First-principles data

scandium sesquioxide, interstitial C (Cᵢ) diffusion, bixbyite, q=-2 by RPA+ on r2SCAN's orbitals (remark: this method missed its lab check) → migration barrier (in all three dimensions) 1.73 eV
thallous dihydrogen phosphate (space group P2₁/c), (001) surface plane, outermost layer O, subsurface H, O and Tl, from the bulk band edges by DFT (r2SCAN) → ionization potential 7.50 eV
CuAu-ordered Ga₀.₅Al₀.₅As (space group P4̄m2), (112) surface plane, outermost layer GaAlAs₂, subsurface GaAlAs₂, from the bulk band edges by hybrid DFT (HSE06) → electron affinity 3.72 eV
germanium, interstitial Mo (Moᵢ) diffusion, q=0 by RPA+ on r2SCAN's orbitals (remark: At the highest saddle the closed shell isn't the lowest electronic state; If the spin changes on the way, to 2 unpaired electrons, the barrier in r2SCAN in the smaller cell could be as low as 0.80 eV; If the spin changes on the way, to 4 unpaired electrons, the barrier in r2SCAN could be as low as 0.80 eV; If the spin changes on the way, to 4 unpaired electrons, the barrier in HSE06 could be as low as 0.87 eV; r2SCAN's gap at that k-point is only 0.19 eV in one structure, and the RPA is unsure at small gaps) → migration barrier (in all three dimensions) 1.30 eV
C3A (space group I4/mmm), Ca-site Ho, Wyck. 2a, frac. coords. 0 0 0, most defect-favoring growth limit by r2SCAN with HSE06 band edges → formation energy with Fermi level at valence band top (charge +1) -3.10 eV
Zr2N2S (space group P-3m1), (10-10) surface, ending in half a plane of S over ZrN by DFT (r2SCAN) → tensile surface stress averaged over directions 0.3 N/m
low quartz (silicon(IV) oxide), O-site C neighboring O-site N by hybrid DFT (HSE06) (remark: C_O–N_O(+3) may not be converged; the host may rearrange around C_O–N_O(+3)) → net spin moment (charge +3) 0 μB
Al₃Co (space group Pnma), (010) surface plane, outermost layer Al, subsurface CoAl by DFT (r2SCAN) → work function 3.69 eV
Li5TlO4 (space group P42/nmc), Mg on Tl's site by hybrid DFT (HSE06) → transition level above valence band (0/-1) 1.19 eV, transition level below conduction band (0/-1) 2.11 eV
zircon-type ScAsO4 (space group I41/amd), Cl on O's site by r2SCAN with HSE06 band edges → zero phonon line (hole capture at charge -1) 3.12 eV, relaxation energy (hole capture at charge -1) 1.23 eV, mean phonon energy (hole capture at charge -1) 60 meV, lower bound on the Huang Rhys factor (hole capture at charge -1) 20.6, classical barrier to nonradiative capture (hole capture at charge -1) 0.72 eV, emission peak if radiative (hole capture at charge -1) 1.89 eV
CrO₆SeY (space group P3̄1c), (101̄2) surface plane, outermost layer O, subsurface 2 O, O, CrSe and 2 O by r2SCAN+U → outer atoms move out from slab middle (O) -0.01 Å
Ag₂Al₃Sr (space group P6/mmm), (101̄1) surface plane, outermost layer half a plane of Ag, subsurface SrAl₂ by DFT (r2SCAN) → work function 3.50 eV
N₄Ta₂Zn (space group Fd3̄m), (110) surface plane, outermost layer half a plane of Ta, subsurface N, from the bulk band edges by DFT (r2SCAN) → ionization potential 4.10 eV
Ba₆S₃Se₂Te (space group C2/m), (112̄) surface plane, outermost layer Ba, subsurface Ba₄TeSe₂S₃ by r2SCAN+rVV10 → tensile surface stress averaged over directions 0.7 N/m
Ag2In2GeS6 (space group Cc), neutral In vacancy, site 4a at 0.02 0.41 0.3, In-rich by DFT (r2SCAN) → unrelaxed formation energy 5.62 eV, change of net moment 1 μB
ordered ZnSn₀.₅Si₀.₅As₂ (space group I4̄), Zn vacancy, Wyck. 2a, frac. coords. 0 0 0, most defect-favoring growth limit by r2SCAN with HSE06 band edges (remark: further charges may be stable) → formation energy with Fermi level at valence band top (charge +1) 2.06 eV, formation energy with Fermi level at valence band top (charge -2) 2.55 eV